We ran r2SCAN meta-GGA on the (S(O)–Y(Hf)) defect complex in monoclinic HfO2 [P21/c] (ground-state configuration in each charge state) (remark: not checked against measurements) and found that its transition level above valence band (+3/+1) is 0.92 eV, its pressure coefficient of the transition level's height above the valence band (+3/+1) is -2 meV/GPa and its pressure coefficient of the transition level's depth below the conduction band (+3/+1) is 7 meV/GPa.
When a N(O) center in HfSiO4 [I41/amd] (spin magnetic moments of 0 and 1 μB in charge states +1 and 0, respectively) is calculated with HSE06 hybrid DFT (remark: one charge is never the lowest (negative U); the same atoms are lower as another defect; the spin is unsure), the transition level above valence band (+1/0) is 1.40 eV and the transition level below conduction band (+1/0) is 5.84 eV.
We ran HSE06 hybrid DFT on the (La(Ca)–Na(Ca)) defect complex in calcium fluoride (CaF2) [Fm-3m] (ground-state configuration in each charge state) (remark: not checked against measurements) and found that its transition level above valence band (0/-1) is 9.07 eV, its pressure coefficient of the transition level's height above the valence band (0/-1) is 33 meV/GPa and its pressure coefficient of the transition level's depth below the conduction band (0/-1) is 43 meV/GPa.
We ran HISS on the (Ga(Hf)–V(O)) defect complex in hafnium zirconium oxide (HfZrO4) [Pc] (2Hf+1Zr-coordinated O site (mean 2.11 Å), net spin polarization 1 μB in the 0 charge state and 0 μB in the -1 charge state) (remark: one charge is never the lowest (negative U); this method missed its lab check) and found that its transition level above valence band (0/-1) is 4.00 eV and its transition level below conduction band (0/-1) is 2.50 eV.